Simulation summary

DFT (r2SCAN) gives a random solid solution of GaP0.893As0.107 (P63mc) a cell volume per atom of 20.5 Å³/atom.
hybrid DFT (HSE06) gives a (010)-oriented LaSiP3 surface (P21/c) (top layer P, then La, from the bulk band edges) an ionization energy of 4.08 eV.